Relaxed structures from a DFT study of B on Ga's site next to Sn on Ga's site in GaN (P63mc)

They can include metastable forms, forms that only their symmetry keeps from distorting, and reference structures, such as a clean host or a free molecule. Many lattices were held, and may come from another functional. Learned potentials proposed many of the starting structures, and made any amorphous part.

A supercell with the defect (1 B, 76 Ga, 78 N and 1 Sn atoms, charge +1), relaxed in r2SCAN:
156
Lattice="11.1438 -2.7574 5.1846 -1.592 -8.2721 10.3692 6.3679 -5.5148 -10.3692" pbc="T T T"
N 7.957 -6.433 -8.417
Ga 6.372 -7.362 -7.772
N 4.793 -4.582 -5.875
N 6.376 -7.361 -5.813
N 9.572 -7.346 -5.827
N 12.795 -7.346 -5.818
Ga 6.36 -9.2 -5.173
Ga 4.78 -6.42 -5.211
Ga 7.971 -6.422 -5.211
Ga 11.175 -6.434 -5.187
N 6.347 -9.207 -3.181
N 9.559 -9.189 -3.239
N 12.741 -9.191 -3.231
N 15.93 -9.194 -3.229
N 4.768 -6.42 -3.249
N 7.964 -6.428 -3.248
N 11.151 -6.434 -3.232
N 3.182 -3.668 -3.243
N 6.367 -3.676 -3.236
Ga 15.948 -7.34 -2.661
Ga 4.741 -10.176 -2.601
Ga 7.982 -10.126 -2.641
Ga 11.153 -10.11 -2.596
Ga 14.334 -10.107 -2.593
Ga 12.744 -7.353 -2.596
Ga 6.362 -7.33 -2.646
Ga 9.556 -7.349 -2.604
Ga 4.769 -4.582 -2.598
Ga 7.959 -4.591 -2.594
N 8.036 -10.155 -0.673
N 6.35 -7.305 -0.669
N 4.694 -10.413 -0.589
N 11.158 -10.116 -0.642
N 14.335 -10.113 -0.639
N 3.21 -7.404 -0.639
N 9.548 -7.355 -0.644
N 12.74 -7.354 -0.642
N 4.76 -4.574 -0.642
N 7.957 -4.589 -0.637
N 11.139 -4.59 -0.632
N 3.148 -1.793 -0.636
N 6.128 -12.732 -0.55
B 4.752 -11.996 0.005
Ga 7.9 -11.987 0.004
Ga 11.121 -11.956 -0.005
Ga 14.322 -11.952 -0.001
Sn 6.324 -9.26 -0.023
Ga 9.599 -9.185 0.005
Ga 12.749 -9.192 -0.001
Ga 4.741 -6.397 0.006
Ga 7.981 -6.41 0.007
Ga 11.152 -6.431 -0.003
Ga 14.337 -6.432 -0.018
Ga 6.363 -3.669 0.005
Ga 3.163 -3.647 0.002
Ga 1.539 -0.868 0.005
N 4.774 -11.95 1.673
N 11.135 -11.951 1.947
N 7.953 -11.945 1.946
N 3.18 -9.198 1.95
N 9.561 -14.71 1.955
N 14.329 -11.96 1.965
N 6.365 -9.194 2.028
N 9.553 -9.19 1.952
N 12.741 -9.197 1.954
N 1.598 -6.438 1.951
N 4.775 -6.433 1.953
N 7.96 -6.43 1.956
N 11.145 -6.435 1.95
N 3.18 -3.673 1.956
N 6.37 -3.677 1.955
N 9.557 -3.656 1.976
Ga 6.333 -12.853 2.522
Ga 9.547 -12.873 2.589
Ga 12.722 -12.872 2.587
Ga 4.741 -10.168 2.558
Ga 7.991 -10.126 2.622
Ga 11.151 -10.114 2.593
Ga 14.334 -10.117 2.585
Ga 3.183 -7.358 2.597
Ga 12.74 -7.354 2.587
Ga 6.367 -7.318 2.622
Ga 9.557 -7.349 2.599
Ga 1.591 -4.6 2.6
Ga 4.774 -4.585 2.594
Ga 7.968 -4.58 2.601
Ga 11.144 -4.598 2.595
Ga 3.186 -1.831 2.589
Ga 6.381 -1.838 2.598
N 6.351 -12.857 4.492
N 9.546 -12.87 4.539
N 12.714 -12.874 4.536
N 1.585 -10.104 4.548
N 4.775 -10.127 4.508
N 11.148 -10.113 4.545
N 3.187 -7.353 4.549
N 12.744 -7.365 4.543
N 9.555 -7.35 4.548
N 4.789 -4.59 4.546
N 11.147 -4.604 4.544
N 14.561 -15.506 4.639
N 7.966 -10.11 4.554
N 6.377 -7.336 4.558
N 1.592 -4.6 4.563
N 7.998 -4.555 4.553
Ga 12.811 -14.699 5.19
Ga 4.777 -11.953 5.183
Ga 7.949 -11.958 5.17
Ga 11.131 -11.952 5.185
Ga 14.294 -12.012 5.192
Ga 3.186 -9.198 5.175
Ga 6.364 -9.19 5.17
Ga 9.558 -9.187 5.192
Ga 12.746 -9.207 5.183
Ga 1.583 -6.448 5.191
Ga 4.774 -6.428 5.193
Ga 7.977 -6.41 5.193
Ga 11.152 -6.44 5.188
Ga 3.193 -3.671 5.175
Ga 6.386 -3.669 5.189
Ga 9.605 -3.631 5.193
N 12.742 -14.702 7.135
N 7.954 -11.954 7.125
N 11.138 -11.95 7.134
N 3.185 -9.197 7.13
N 6.361 -9.192 7.123
N 9.551 -9.191 7.141
N 4.766 -6.436 7.146
N 7.958 -6.432 7.142
N 11.147 -6.44 7.141
N 1.566 -6.455 7.156
Ga 9.546 -12.866 7.778
Ga 12.721 -12.868 7.783
Ga 1.585 -10.099 7.774
Ga 4.776 -10.108 7.777
Ga 7.953 -10.113 7.763
Ga 11.145 -10.113 7.77
Ga 3.173 -7.363 7.774
Ga 6.365 -7.356 7.777
Ga 9.551 -7.351 7.777
Ga -0.053 -7.332 7.824
N 4.772 -10.105 9.733
N 7.951 -10.112 9.715
N 11.144 -10.113 9.72
N 3.136 -7.359 9.73
N 6.354 -7.357 9.736
N 9.548 -7.352 9.732
Ga 9.548 -9.199 10.34
Ga 7.96 -11.935 10.382
Ga 11.139 -11.94 10.384
Ga 3.176 -9.196 10.373
Ga 6.373 -9.196 10.381
N 11.136 -11.926 12.346
N 6.393 -9.202 12.346
N 9.546 -9.204 12.277
Ga 8.002 -10.092 13.012
